## Ir₂Ra₃O₉ in R-3c, #167
HSE06 results
theoretical energy gap: 2.4 eV

## β-niobium subnitride in P-31m, #162, wavelength: 747, thickness: 10
r²SCAN+rVV10 results
lowest plasma energy ħω_p over all polarisations: 3.58 eV
plasma frequency anisotropy ωp,mid/ωp,max along the principal axes: 0.79
reflectance at 747 nm: 58 %
localized surface plasmon resonance quality factor −ε1/ε2 at 747 nm: 0.00
perceptual lightness L*: 79
a* (CIE 1976 L*a*b*): 1